a-SiO2 with a surface OH coverage of 4.1 per nm², reaction [C4H9O3P]H* + Ru(EtCp)(dmpd) → [C4H9O3P]Ru(EtCp)* + Hdmpd (Ru(EtCp)(dmpd) = (2,4-dimethylpentadienyl)(ethylcyclopentadienyl)ruthenium) at a full inhibitor layer of butylphosphonic acid (bound by BuPO3H2 + OH* → PC4H10O3* + H2O; 3.4 per nm²), less one molecule per cell,, 1.45 nm² cell, gas at 10 Pa by transition-state theory on HSE06-D3(BJ)//r2SCAN+rVV10 (remark: not checked against measurements; one patch of a glass that a learned potential made; the slab has a lower form; with estimated vibrations) -> Ea,des of the gaseous product at 250 °C (Arrhenius) 1.53 eV, decadic logarithm of the rate constant for release of the gaseous product from the surface in s⁻¹ at 250 °C 4.9